Computed values

Ti8GaC4 (I4/m), interstitial O by PBEsol => binding energy of one added O atom 4.97 eV, volume that one added O atom takes up 0.4 Å³, change of the cell's net moment with one O atom added 0.00 μB